## Si2H6 adsorbed on bare monoclinic ZrO2(-111), coverage 0.75 per nm², reacted: split into SiH3 (on O) and SiH3 (on Zr), 1 Si-Si bond opened
RPBE-D3//r²SCAN+rVV10 results
remark: not checked against measurements; other products may be lower
reactive chemisorption energy, gas-phase reference (negative = exothermic): -0.97 eV

## dissociative ionization of gaseous LaCl₃(PH₃) by electron impact to give LaCl₃ + PH₃⁺ + 2 e⁻
ωB97M-V//ωB97X-D3(BJ) results
remark: not checked against measurements
thermodynamic energy threshold E_thr at 0 K: 10.48 eV

## clean tungsten (110) versus OH-terminated amorphous SiO₂ (4.1 OH/nm²), initial uptake of tricarbonyl(trimethylenemethane)ruthenium after the inhibitor 3-hexyne (100 Pa; a layer with a one-molecule gap in each cell wherever it stays), p_precursor = 10 Pa
transition-state theory on r²SCAN+rVV10 (no better than guessing on published processes) results
remark: this method missed its lab check on sticking probabilities; first steps on ideal surfaces, not a film's selectivity; one patch of a glass that a learned potential made; the reference surface relaxed to a lower form; the slab has a lower form; this approach missed its lab check on selectivity; uptake on W(110) is rough
log10 of the W(110)/SiO₂ uptake rate ratio at 150 °C: 6.0

## Si2N2O on Si(001), Si dangling bond (backed by three Si, a centre of the Pb family) near the interface, 0.8 Å into the Si from interface 1, total charge 0, reaction: Si• + HF → Si-F + H
HSE06 results
remark: one path at one site in one model; the released atom ends up bonded, not free; an end point may not be fully relaxed; not checked against measurements
reverse energy barrier: 1.83 eV

## CHCCCHC* → CHCC* + CHC* on TiSi₂(021) (C49, Si-term., a < c < b)
harmonic transition-state theory on r²SCAN+rVV10//rev-vdW-DF2 results
remark: the same calculation in rev-vdW-DF2 missed its lab check on barriers; the surface itself rearranges
log10 kf(200 °C) in s⁻¹: 1.5
log10 kf(300 °C) in s⁻¹: 3.7
log10 kf(400 °C) in s⁻¹: 5.2

## initially bare GaAs(110), after adsorbing 4.4 Cl per nm², removal of one surface atom as GaCl3(g), 1.35 nm² cell
rev-vdW-DF2//r²SCAN+rVV10 results
remark: not checked against measurements; a rebuilt layer, which a real surface needn't reach; an upper bound
removal energy at the easiest site found, with any ligands taken from the surface: 2.73 eV

## Ir(111)-(2×2) with 0.25 ML of O in fcc sites, N atom (bonded to 2 C and Si; one of 2 alike) of intact adsorbed SiMe2(NMe2)2, adsorbate coverage of 0.98 per nm²
r²SCAN ΔSCF on r²SCAN+rVV10 geometries results
remark: not checked against measurements
N 1s XPS chemical shift vs. N bonded to 2 C and Si in BDMADMS vapor with the adsorbate-free surface's work function added: 0.28 eV
initial-state part of the N 1s shift (relative to N bonded to 2 C and Si in gaseous SiMe2(NMe2)2, after adding the adsorbate-free surface's work function): 2.61 eV
final-state (screening) part of the N 1s shift (relative to N bonded to 2 C and Si in gaseous SiMe2(NMe2)2, after adding the adsorbate-free surface's work function): -2.33 eV

## gas-phase abstraction pathway from BBr₃ + CH₃ to BBr₂ + CH₃Br
ωB97M-V//ωB97X-D3(BJ) results
ΔHr(T = 298 K): 125.5 kJ mol⁻¹
ΔrG(100 °C, 1 bar): 118.2 kJ mol⁻¹
ΔrG(200 °C, 1 bar): 116.7 kJ mol⁻¹
ΔrG(300 °C, 1 bar): 115.4 kJ mol⁻¹
ΔrG(400 °C, 1 bar): 114.2 kJ mol⁻¹

## gas-phase reaction HfCl3(NEt2) → HfHCl3 + EtN=CHMe
transition-state theory on r²SCAN-D4//PBE0-D3(BJ) results
remark: not checked against measurements; the saddle lies below the separated products
log10[k∞(200 °C)/s⁻¹]: -5.6
log10[k∞(300 °C)/s⁻¹]: -2.3
log10[k∞(400 °C)/s⁻¹]: 0.1

## NiSi2 (space group Fm-3m), Co on Ni's site
r²SCAN results
remark: the real crystal may never be dilute in its defects
relaxation volume in a 192-site supercell: -3.6 Å^3
d_min(defect–Si): 2.31 angstrom
Bader charge on the Co point-defect atom: -1.01 e

## reaction SiH₂(SiH₃)-SiH₃ + F⁻ (Si-Si cleavage, aqueous, Si cluster model), 1 further explicit water, etchant at 1 mol/L, associative path
r²SCAN-D4/SMD//B3LYP-D4 results
remark: this method missed its lab check; with so few waters the separated reactants lie too high, so the etchant seems too reactive
ΔG of the reactant complex vs. separated reactants (25 °C): 17.4 kJ mol⁻¹
Gibbs free energy change at 25 °C from the separated reactants to transition state 1 (Si-F bond-forming step): 23.2 kJ mol⁻¹
free-energy difference at 25 °C (first intermediate, an adduct, minus separated reactants): 11.6 kJ mol⁻¹
G_rel of the second TS (Si–Si bond rupture, 25 °C, zero at the isolated reactants): 60.7 kJ mol⁻¹
G_rel of intermediate 2 after bond scission and attachment of a new group to the center (25 °C, reference: separated reactants): 54.6 kJ mol⁻¹
Gibbs free energy change ΔG from the free reactants to the 3rd intermediate (bond broken, central atom bearing a new group) at 25 °C: 56.8 kJ mol⁻¹

## bare W(110), MoCl5 adsorbed on a full inhibitor layer of pentanenitrile (bound by BuCN → C5H8N* + ½ H2; 2.7 per nm²), 1.48 nm² cell
r²SCAN+rVV10 results
remark: not checked against measurements
molecular adsorption energy (negative if bound): -2.10 eV

## gas-phase dissociation Rh(C5Me5)(CO)2 → Rh(C5Me5)(CO) + CO
ωB97M-V//ωB97X-D3(BJ) results
remark: not checked against measurements; a ground state's spin is unsure
bond dissociation energy at 0 K: 2.13 eV

## dissociative (e,2e) reaction of gas-phase SOF₄ leading to neutral SF₄ and the O⁺ ion
B2GP-PLYP-D3(BJ)//ωB97X-D3(BJ) results
remark: not checked against measurements
thermodynamic energy threshold E_thr at 0 K: 17.21 eV

## intermediate in the aqueous oxidation of the Si-H bond of SiH(GeH3)2-H (a cluster model of SiGe) by HO2⁻, 3 further explicit waters, etchant at 1 mol/L, multistep oxidation; at this point: adduct
ωB97M-V/SMD//B3LYP-D4 results
Si-H Wiberg bond order (bond to the leaving group): 0.90
partial charge on the central Si from IAO population analysis: 0.58 e
IAO charge q(H) of the leaving atom: -0.17 e
Si-O WBO (newly formed bond): 0.39

## a single Rh adatom on Si(111), with one H on each top Si atom
r²SCAN+rVV10 results
remark: this method missed its lab check on metal adatoms; it lies within the top layers, so is no ordinary adatom; may depend on the cell and k-mesh
energy change on adsorbing an isolated atom on the surface (negative if bound): -4.577 eV

## low-density amorphous structure of InGaZnO₄ at 4.75 grams per cubic centimetre, random atom, pristine
HSE06 ΔSCF on r²SCAN geometries results
remark: not checked against measurements; a learned potential made the glass
highest of 16 site-resolved indium 3d binding-energy shifts, with the indium mean in the defect-free film taken as zero: 0.43 eV
1-standard-deviation spread of the In 3d XPS chemical shift over 16 sites: 0.28 eV
site-averaged O 1s CLS (64 sites, site BE minus mean O BE in the defect-free film): -0.04 eV
O 1s core-level binding energy shift relative to the O average in the defect-free film (minimum over 64 sites): -0.91 eV
highest of 64 site-resolved oxygen 1s binding-energy shifts, with the oxygen mean in the defect-free film taken as zero: 0.85 eV
1-standard-deviation spread of the O 1s XPS chemical shift over 64 sites: 0.38 eV

## SiC (space group P63mc), 4H polytype, in tension along [0001], other stresses relaxed
RPBE results
remark: not checked against measurements
ε_eng at peak tensile stress: 15 %

## Hf₀.₅Zr₀.₅O₂:(Lu,Ta) in the polar Pca2₁ phase, on 3.12% and 3.12% of cation sites respectively, σ = 0, single SQS configuration, Hf₁₅Zr₁₅LuTaO₆₄
PBEsol results
remark: not checked against measurements
BH: 212 GPa
polycrystalline shear modulus in the Hill approximation: 108 GPa

## H₂O adsorbed on bare hexagonal La₂O₃(0001), molecular adsorbate, areal density 0.83 nm⁻²
RPA@PBEsol//r²SCAN+rVV10 results
remark: not checked against measurements
ΔE_ads (negative means binding): -0.57 eV

## gaseous Zn(iPr-amd)(C2H5), 10 Pa in 100 Pa of N2, iPr-amd: N,N'-diisopropylacetamidinate
unimolecular rate theory on ωB97M(2)//PBE0-D3(BJ) results
remark: the same calculation in ωB97M-V missed its lab check on main-group rates; faster routes may be missing
log₁₀ of the overall single-step unimolecular decomposition rate (s⁻¹) at 100 °C: -14.7
log₁₀ of the overall single-step unimolecular decomposition rate (s⁻¹) at 200 °C: -8.9
log₁₀ of the overall single-step unimolecular decomposition rate (s⁻¹) at 300 °C: -5.1
log₁₀ of the overall single-step unimolecular decomposition rate (s⁻¹) at 400 °C: -2.1
temperature where the summed rate of all one-step unimolecular decomposition channels equals 0.01 s⁻¹: 405 °C

## one Cl2 molecule on free-standing pristine hexagonal bilayer SiO2, at the transition state for passing through
r²SCAN+rVV10 results
highest harmonic vibrational frequency of the guest (sheet fixed): 546 cm-1
ω_harm of the guest (2nd highest mode, fixed sheet): 270 cm-1
3rd highest harmonic normal-mode frequency of the guest with all host atoms frozen: 265 cm-1
4th highest harmonic vibrational frequency of the guest with the sheet fixed: 166 cm-1
5th highest harmonic vibrational frequency of the guest with the sheet fixed: 161 cm-1

## β-Si3N4(0001) with 6.0 OH and 6.0 NH per nm², band of the Si-O stretch of OH bonded to Si (mixed with the antisymmetric Si-N stretch of NH bonded to two Si; motion of the slab's own bonds; 15 modes per cell), 1.5 nm² cell
PBEsol results
remark: not checked against measurements
infrared intensity per cell for polarization perpendicular to the surface: 270 km/mol

## amorphous mixed oxide of indium, gallium and zinc in the atomic proportions 2:1:1, Zn atom (neighbours O at 1.96, 1.97, 2.00 and 2.04 Å; nearest metal Zn at 2.71 Å; 4.6 Å from the defect) at an O vacancy (charge +1; the missing O was bonded to 2 In and 1 Ga; nearest metals In at 1.9 Å, Ga at 2.2 Å, In at 2.2 Å, Zn at 3.8 Å and In at 3.9 Å)
LAK on r²SCAN geometries results
remark: a learned potential made the glass; this form is never the stable one in HSE06
integrated s spin density within the atom's PAW sphere: 0.001 electrons
p-orbital spin population in the atom's PAW sphere: 0.002 electrons
on-site d spin population (PAW sphere): 0.002 electrons

## sandwich of non-crystalline SiO₂ between ruthenium (0001) slabs enriched in oxygen by 1.1 atoms per nm², O atom (bonded to 1 Si at 1.61 Å and 1 Ru at 1.99 Å with an angle of 121°; 2.0 Å into the amorphous SiO2 from the electrode's outer plane) in a stack
PBEsol ΔSCF on r²SCAN geometries results
remark: atoms' shifts narrowly missed their lab check; one small model of the interface; the shift's zero is unsure by a few tenths of an eV
oxygen 1s binding energy minus its average over the amorphous SiO₂ region 3 to 5.5 Å away from the metal: -2.46 eV
initial-state contribution to the O 1s core-level shift relative to the mean line in the amorphous SiO₂ at 3 to 5.5 Å from the metal: -0.60 eV
screening contribution to the O 1s binding energy shift relative to the average at 3–5.5 Å from the metal in amorphous SiO₂: -1.86 eV

## Si-doped InP (F-43m, 7.3×10²⁰ cm⁻³, 3.7% of In sites substituted), regular array of uncharged dopant atoms, r2SCAN+rVV10-optimized cell of the undoped host, spin-orbit effects omitted
r²SCAN results
remark: the same calculation in HSE06 missed its lab check; the sampled k-points may miss some valleys
increase in the absorption threshold energy on adding the same number of electrons to the undoped host in jellium: 1.021 eV
optical mass of the pristine host at the same free-electron density with compensating jellium: 0.276 mₑ
unscreened ωp of the jellium-compensated pristine host at equal electron concentration: 1.91 eV

## anatase TiO₂ co-doped with 1 Sc substituting for Ti and 1 interstitial Li per 8 formula units, most favorable arrangement found, P1 symmetry, no external stress, a ≤ b in the ideal anatase frame
r²SCAN+rVV10 results
remark: not checked against measurements; functionals give different space groups
cell length a: 3.820 angstrom
lattice parameter b: 3.851 angstrom
c: 9.491 angstrom
V/Z: 34.91 Å^3
largest departure of a unit-cell angle from 90°: 0.1 deg

## P solute at the (11-23)[1-100] symmetrical tilt grain boundary in hcp Ru, on a Ru site at a distance of 0.6 Å from the grain boundary plane, 1 solute atom per 0.83 nm² of boundary
r²SCAN results
remark: this method missed its lab check
E_seg relative to a substitutional site in bulk Ru (negative if bound): -1.71 eV

## GaN, point defect Au_Ga, spin state with total moment 2 μB for defect charge 0 and 1 μB for defect charge -1
DD-r²SCAN results
remark: such values missed their lab check
Franck–Condon relaxation energy in charge state 0 after a vertical transition from charge state -1: 0.45 eV
HR factor, q = 0, starting at the q = -1 geometry: 17
effective vibrational energy ħΩ of the charge 0 state along the 0/-1 configuration coordinate: 19 meV
Franck–Condon relaxation energy in charge state -1 after a vertical transition from charge state 0: 0.46 eV
HR factor, q = -1, starting at the q = 0 geometry: 17
effective vibrational energy ħΩ of the charge -1 state along the 0/-1 configuration coordinate: 20 meV

## HfF₄ (100), reaction Hf(HCOO)* + F* + HCOOH(g) → Hf(HCOO)2* + HF(g) at a top Hf atom (originally bonded to 6 F), 1.52 nm² supercell
r²SCAN+rVV10 results
remark: not checked against measurements
reaction energy of the ligand uptake step: -0.23 eV

## NO on clean Ta(110), molecular adsorbate, areal density 0.81 nm⁻²
r²SCAN+rVV10 results
remark: at best metastable, as a reacted form is lower in r2SCAN+rVV10
surface deformation energy: 0.19 eV
E(adsorbate in adsorbed geometry) − E(relaxed free adsorbate): 2.22 eV
adsorbate-surface interaction energy E_int at the adsorbed geometry: -7.66 eV
nonlocal correlation contribution to the adsorption energy (dispersion): -0.20 eV
zero-point energy change upon adsorption (ΔZPE): 0.03 eV
top harmonic vibrational wavenumber of the adsorbate: 852 cm-1

## gas-phase dissociation SH(OMe) → S(OMe) + H
ωB97M-V//ωB97X-D3(BJ) results
remark: not checked against measurements
bond dissociation energy at 0 K: 3.25 eV